formula; theory; remark; Ta-N separation at the saddle point for the dissociating bond [angstrom]; q_ads(TS), net Bader charge [e]; E_ZPE(TS) − E_ZPE(IS) [eV]
the reaction Ta(NH)Br3* → TaBr3* + NH* on N-terminated ε-TaN(10-11); rev-vdW-DF2; "the saddle has no imaginary mode on a rigid slab; the barrier may be too low, as DFT didn't follow the whole path"; 3.30; -1.03; -0.01